Simulation summary

Within GGA-PBEsol, a superlattice of alternating (111) layers of rock-salt MgO and ZnO (space group R-3m, 1 then 1 cation planes repeated, stress-free, pseudocubic axes c ≥ b ≥ a) (remark: not checked against measurements) is found to have a lattice constant a of 4.238 Å, a lattice constant b of 4.238 Å, a lattice constant c of 4.238 Å, a volume per formula unit of 19.03 Å³ and a largest deviation of a cell angle from 90° of 0.3 degrees.
Within GGA-PBEsol, cubic zinc-blende AlN with 37.5% of the cations substituted by Mg and 12.5% by W (fully relaxed, single Al24Mg18W6N48 SQS) (remark: not checked against measurements) is found to have a lattice constant a of 4.550 Å.
Within r2SCAN+rVV10, rock salt GaN with Ca on 18.8% of the cation sites and compensating vacancies on 6.25% of the N sites (stress-free, one quasi-random Ga39Ca9N45 cell) (remark: not checked against measurements) is found to have a lattice constant a of 4.425 Å.
cubic zinc-blende AlN with 4.17% of the cations substituted by Sr and 4.17% by Ge (fully relaxed, single Al44Sr2Ge2N48 SQS) was studied in DFT-LDA (remark: not checked against measurements), where its lattice constant a equals 4.390 Å.
Within r2SCAN+rVV10, Zn/Ge co-substituted GaN in the layered hexagonal phase, kept flat, with cation-site fractions of 12.5% and 12.5%, respectively (fully relaxed, single Ga36Zn6Ge6N48 SQS) (remark: not checked against measurements) is found to have a lattice constant a of 3.305 Å and a lattice constant c of 4.699 Å.
a superlattice of alternating (001) layers of perovskite CaTiO3 and CaZrO3 (layer thicknesses of 1 and 1 cation planes, no external stress, P21 phase, pseudocubic a ≤ b) was studied in GGA-PBEsol (remark: not checked against measurements), where its lattice constant a equals 3.904 Å, its lattice constant b equals 3.914 Å, its lattice constant c equals 3.898 Å, its volume per formula unit equals 59.53 Å³, its mean bond angle at the anions that join octahedra equals 148.6 degrees and its largest deviation of a cell angle from 90° equals 1.7 degrees.
rock-salt AlN co-doped with 4.17 at.% Be and 4.17 at.% Ge (cation basis) (fully relaxed, single Al44Be2Ge2N48 SQS) was studied in r2SCAN+rVV10 (remark: not checked against measurements), where its lattice constant a equals 4.035 Å.
Ca/Si co-substituted Al0.75Sc0.25N in the layered hexagonal phase, kept flat, with cation-site fractions of 2.08% and 2.08%, respectively (fully relaxed, single Al34Sc12SiCaN48 SQS) was studied in r²SCAN (remark: not checked against measurements), where its lattice constant a equals 3.412 Å and its lattice constant c equals 4.260 Å.
elemental phosphorus in Cmce (black-P-type, axes ordered a < c < b) was studied in optB88-vdW, where its lattice constant a equals 3.338 Å, its lattice constant b equals 10.724 Å and its lattice constant c equals 4.471 Å.
perovskite SrTiO3:Na,Nb (1 Na_Sr + 1 Nb_Ti per 8 f.u.) (unstressed Cm phase, single quasi-random configuration, pseudocubic frame with a ≤ b ≤ c) was studied in GGA-PBEsol (remark: not checked against measurements), where its lattice constant a equals 3.895 Å, its lattice constant b equals 3.902 Å, its lattice constant c equals 3.902 Å, its volume per formula unit equals 59.29 Å³, its mean bond angle at the anions that join octahedra equals 169.0 degrees and its largest deviation of a cell angle from 90° equals 0.1 degrees.
zinc blende AlN with Ga on 8.33% of the cation sites and Gd on 8.33% of the cation sites (stress-free, one quasi-random Al40Ga4Gd4N48 cell) was studied in DFT-LDA (remark: not checked against measurements), where its lattice constant a equals 4.426 Å.
zinc blende ZnO doped with Al on 4.17% of cation sites, charge-compensated by cation vacancies on 2.08% of cation sites (fully relaxed, single Zn45Al2O48 SQS) was studied in r²SCAN, where its lattice constant a equals 4.542 Å.
Within DFT-LDA, ZnO with 4.17% cation-site Ge doping compensated by 4.17% cation-site vacancies in the layered-hexagonal (h-BN-type) phase, layers held planar (fully relaxed, single Zn44Ge2O48 SQS) (remark: not checked against measurements) is found to have a lattice constant a of 3.368 Å and a lattice constant c of 4.410 Å.
Ti-doped polar orthorhombic Hf0.5Zr0.5O2 (Pca2₁) with Ti on 12.5% of cation sites ((001) film, -2% biaxial strain, one Hf14Zr14Ti4O64 SQS) was studied in GGA-PBEsol (remark: not checked against measurements), where its lattice constant a equals 5.121 Å, its lattice constant b equals 4.892 Å and its lattice constant c equals 5.091 Å.
Within r²SCAN, B3-type Zn0.67Mg0.33O with Ca at 8.33% cation-site occupancy (fully relaxed, single Zn28Mg16Ca4O48 SQS) (remark: not checked against measurements) is found to have a lattice constant a of 4.603 Å.
Within GGA-PBEsol, Al0.75Sc0.25N with 6.25% cation-site Hf doping compensated by 2.08% cation-site vacancies in the layered-hexagonal (h-BN-type) phase, layers held planar (+2% biaxial strain relative to the wurtzite phase's (0001) plane, one Al32Sc12Hf3N48 SQS cell) (remark: not checked against measurements) is found to have a lattice constant a of 3.348 Å and a lattice constant c of 4.383 Å.